{"compound": "TaMoN", "space_group": "P4/nmm, #129", "system": "point defect Cl_N, sublattice concentration 1/8", "method": "DFT (r2SCAN)", "energy of substitution [eV]": 5.47}